{"compound": "O-site Cl in amorphous In-Ga mixed oxide ([In]:[Ga] = 1:5)", "system": "Ga–O bond distances of 1.87, 1.91 and 1.92 Å at this oxygen site before the defect is introduced", "method": "DD-PBE0", "remark": "a learned potential made the glass; not checked against measurements; one site in one model; one of its charges may have a lower form; includes a lasting rearrangement of the glass", "(+/-) defect level below the bottom of the conduction band [eV]": -0.55}
{"compound": "self-trapped holes (a peroxide at charge +2) in amorphous Ga-Zn oxide (Ga:Zn = 5:1)", "system": "on atoms within a few Å of an O site at the VBM, initial O–Ga bond lengths 1.82, 1.86 and 1.92 Å", "method": "HSE06 (relaxed in HSE06)", "remark": "a learned potential made the glass; not checked against measurements, and a related check on crystals missed; one site in one model", "(2+/0) defect level below the bottom of the conduction band [eV]": 2.65, "(2+/+) defect level below the bottom of the conduction band [eV]": 1.97, "(+/0) defect level below the bottom of the conduction band [eV]": 3.33, "(2+/0) defect level above the top of the valence band [eV]": 0.86, "(2+/+) defect level above the top of the valence band [eV]": 1.54, "(+/0) defect level above the top of the valence band [eV]": 0.18}
{"compound": "ferroelectric NbLiO₃", "system": "Mg substitutional on Li (MgLi)", "method": "HSE06", "remark": "the host's gap is unsure; this method missed its lab check", "(+/0) defect level below the bottom of the conduction band [eV]": 0.41}
{"compound": "α-SnO", "space_group": "P4/nmm", "system": "Mo in an interstitial position (Moᵢ)", "method": "HSE06", "remark": "an unsure finite-size correction; a lower state may be missing; less sure for a partly filled d or f shell; this method missed its lab check", "(+/0) defect level below the bottom of the conduction band [eV]": 0.02}
{"compound": "a-In-Ga-Zn-O (In:Ga:Zn = 1:2:1) containing an O_i defect", "system": "site hosting a peroxide anion at net defect charge 0, cation–O distances 1.87 Å (Ga) and 2.22 Å (Zn) for one atom, 1.96 Å (Zn) and 2.15 Å (In) for the other", "method": "HISS", "remark": "a learned potential made the glass; not checked against measurements, and a related check on crystals missed; a single hole may be bound too weakly; one site in one model; includes a lasting rearrangement of the glass", "(0/-) defect level below the bottom of the conduction band [eV]": 1.32, "(-/2-) defect level below the bottom of the conduction band [eV]": 1.91, "(0/-) defect level above the top of the valence band [eV]": 2.45, "(-/2-) defect level above the top of the valence band [eV]": 1.86}
{"compound": "a-In-Ga-Zn-O (In:Ga:Zn = 3:1:1) containing an O_i defect", "system": "site whose q = 0 relaxed structure is a peroxide, cation distances 1.99 Å (Zn) and 2.18 Å (In) for one O, 2.15, 2.24 and 2.64 Å (all In) for the other", "method": "r2SCAN", "remark": "a learned potential made the glass; not checked against measurements, and a related check on crystals missed; the RPA puts such levels lower in energy; one site in one model; includes a lasting rearrangement of the glass", "(0/2-) defect level below the bottom of the conduction band [eV]": 0.39}
{"compound": "a-In-Ga-Zn-O (In:Ga:Zn = 1:4:1) containing an O_i defect", "system": "site hosting a peroxo group at defect charge 0, one O having Ga and In neighbors at 1.94 and 2.22 Å respectively, its partner two Ga at 1.93 and 2.27 Å", "method": "HSE06 (relaxed in HSE06)", "remark": "a learned potential made the glass; not checked against measurements, and a related check on crystals missed; the RPA puts such levels lower in energy; one site in one model", "(0/2-) defect level below the bottom of the conduction band [eV]": 1.69}
{"compound": "oxygen interstitial defect in a-Ga-Zn-O, Ga/Zn = 2/1", "system": "peroxide site (stable at charge 0), O(1) coordinated by Ga 1.96 Å, Zn 2.02 Å, O(2) by Zn 1.98 Å, Ga 1.98 Å", "method": "HSE06 (relaxed in HSE06)", "remark": "a learned potential made the glass; not checked against measurements, and a related check on crystals missed; the RPA puts such levels lower in energy; one site in one model; includes a lasting rearrangement of the glass", "(0/2-) defect level below the bottom of the conduction band [eV]": 1.68}
{"compound": "oxygen interstitial in melt-quenched amorphous InGaZnO₄ (270 K/ps)", "system": "at a site where it rests at charge 0 as a peroxide ion, with O bonded to Zn at 2.01 Å, Zn at 2.05 Å, In at 2.34 Å, and O bonded to Zn at 2.06 Å, Ga at 2.14 Å", "method": "HSE06 (relaxed in HSE06)", "remark": "a learned potential made the glass; not checked against measurements, and a related check on crystals missed; one site in one model; includes a lasting rearrangement of the glass; a lower form of another sort isn't counted", "(0/-) defect level below the bottom of the conduction band [eV]": 0.55, "(0/-) defect level above the top of the valence band [eV]": 1.92}
{"compound": "a-In-Ga-Zn-O (In:Ga:Zn = 2:1:1) containing an O_i defect", "system": "site whose q = 0 relaxed structure is a peroxide, cation distances 2.01 Å (Ga) and 2.18 Å (In) for one O, 2.20, 2.21 and 2.60 Å (all In) for the other", "method": "HISS", "remark": "a learned potential made the glass; not checked against measurements, and a related check on crystals missed; a single hole may be bound too weakly; one site in one model; includes a lasting rearrangement of the glass", "(-/2-) defect level below the bottom of the conduction band [eV]": 1.72, "(-/2-) defect level above the top of the valence band [eV]": 1.65}
{"compound": "interstitial H in amorphous In-Ti oxide (In:Ti = 5:1)", "system": "155-atom sample no. 3", "method": "r2SCAN", "remark": "a learned potential made the glass; not checked against measurements; the RPA puts such levels lower in energy", "conduction band minimum minus the (+1/-1) transition level from the lowest formation energy over sites in each charge state (only the hydride included for -1) [eV]": -0.95, "(+1/-1) charge transition level below the conduction band minimum, between the most stable site of each charge state [eV]": -0.60}
{"compound": "2H-MoS2", "space_group": "P63/mmc", "system": "Au on Mo's site", "method": "DD-RSH-CAM", "remark": "spin-orbit coupling matters here, and is left out; less sure for a partly filled d or f shell", "(0/-) defect level below the bottom of the conduction band [eV]": 0.70}
{"compound": "oxygen interstitial defect in a-In-Ga-O, In/Ga = 2/1", "system": "site whose relaxed q = 0 state is a peroxy group, bonds in Å: first O to Ga 1.92 and In 2.18, second O to In 2.15 and 2.26", "method": "HSE06", "remark": "a learned potential made the glass; not checked against measurements, and a related check on crystals missed; a single hole may be bound too weakly; one site in one model", "(0/-) defect level below the bottom of the conduction band [eV]": 0.33, "(-/2-) defect level below the bottom of the conduction band [eV]": 1.26, "(0/-) defect level above the top of the valence band [eV]": 2.10, "(-/2-) defect level above the top of the valence band [eV]": 1.18}
{"compound": "self-trapped holes (a peroxide at charge +2) in amorphous Ga-Zn oxide (Ga:Zn = 1:5)", "system": "within a few angstroms of a valence-band-edge oxygen atom, originally with zinc neighbors at 1.90, 1.98, 1.98 and 2.01 Å", "method": "HSE06 (relaxed in HSE06)", "remark": "a learned potential made the glass; not checked against measurements, and a related check on crystals missed; one site in one model", "(2+/0) defect level below the bottom of the conduction band [eV]": 1.72, "(2+/0) defect level above the top of the valence band [eV]": 0.84}
{"compound": "oxygen interstitial defect in a-Ga-Zn-O, Ga/Zn = 1/2", "system": "at a site where it rests at charge 0 as a peroxide ion, with O bonded to Ga at 1.97 Å, Zn at 2.29 Å, and O bonded to Zn at 2.05 Å, Ga at 2.11 Å, Zn at 2.21 Å", "method": "HSE06 (relaxed in HSE06)", "remark": "a learned potential made the glass; not checked against measurements, and a related check on crystals missed; the RPA puts such levels lower in energy; one site in one model", "(0/2-) defect level below the bottom of the conduction band [eV]": 1.12}
{"compound": "O-site Cl in amorphous In-Ga mixed oxide ([In]:[Ga] = 3:1)", "system": "average over sites", "method": "DD-PBE0", "remark": "a learned potential made the glass; not checked against measurements; some sites trap no further electrons; some of its traps are shallow in r2SCAN, and may ionise in a larger cell", "(+/-) defect level below the bottom of the conduction band [eV]": -0.58}
{"compound": "hydrogen interstitial defect in a-In-Hf-O, In/Hf = 5/1", "system": "average over sites", "method": "DD-PBE0", "remark": "a learned potential made the glass; not checked against measurements; some of its traps are shallow in r2SCAN, and may ionise in a larger cell", "(+/-) defect level below the bottom of the conduction band [eV]": -0.38, "trap depth below EC of the (+1/-1) level, after any downhill migration hop in each charge state [eV]": -0.34}